Ca₇SeCl₁₂ [R-3] / r²SCAN+rVV10 shifted to the HSE06 gap / ordinary refractive index at 589 nm 1.71 / refractive index along the c axis at 589 nm 1.72
Tm₂NdNa₃Se₆ [C2/m] / r²SCAN+rVV10 shifted to the HSE06 gap / refractive index at 589 nm normal to the ab plane 2.40 / b-axis refractive index at 589 nm 2.58 / refractive index for 589 nm light polarised parallel to the a-axis 2.58
C₁₀H₁₀Cl₂N₂O₈ [P2₁/c] / r²SCAN+rVV10 shifted to the HSE06 gap / principal refractive index at 589 nm (46° from a) 1.55 / principal index of refraction at λ = 589 nm with vibration direction 28° from c 1.85 / b-axis refractive index at 589 nm 1.93
Nb₂Ba₄TeO₁₂ [R3m] / r²SCAN shifted to the HSE06 gap / ordinary refractive index at 589 nm 2.13 / refractive index along the c axis at 589 nm 2.04
Na3CrV2Se6 [C2/m] / r²SCAN shifted to the HSE06 gap / principal refractive index at 589 nm (13° from a) 2.57 / principal index of refraction at λ = 589 nm with vibration direction 31° from c 2.65 / b-axis refractive index at 589 nm 2.75
InNiSr₃O₆ [P2₁/c] / r²SCAN+U shifted to the HSE06 gap / principal refractive index at 589 nm (40° from a) 2.10 / b-axis refractive index at 589 nm 2.10 / principal index of refraction at λ = 589 nm with vibration direction 44° from c 2.24
TiCr₂Na₂Se₆ [C2/m] / r²SCAN shifted to the HSE06 gap / principal refractive index at 589 nm (3° from a) 3.05 / b-axis refractive index at 589 nm 3.11 / principal refractive index at 589 nm (axis nearly normal to the ab plane) 3.07
double perovskite UZnSr₂O₆ / r²SCAN shifted to the HSE06 gap / principal index of refraction at λ = 589 nm with vibration direction 12° from c 2.05 / b-axis refractive index at 589 nm 2.05 / principal refractive index at 589 nm (23° from a) 2.06
VHf₂LiF₁₁ [C2/m] / r²SCAN+U shifted to the HSE06 gap / refractive index along the c axis at 589 nm 1.50 / b-axis refractive index at 589 nm 1.53 / refractive index at 589 nm normal to the bc plane 1.56
Ti2CoRhAs2 [Pm] / r²SCAN shifted to the HSE06 gap / b-axis refractive index at 589 nm 5.23 / refractive index for 589 nm light polarised parallel to the a-axis 5.27 / refractive index at 589 nm normal to the ab plane 5.41
PtNiBi₂O₆ [R3] / r²SCAN+U shifted to the HSE06 gap / ordinary refractive index at 589 nm 2.79 / refractive index along the c axis at 589 nm 2.69
VInZnF₆ [C2] / r²SCAN+U shifted to the HSE06 gap / principal refractive index at 589 nm (43° from a) 1.62 / b-axis refractive index at 589 nm 1.65 / principal index of refraction at λ = 589 nm with vibration direction 44° from c 1.66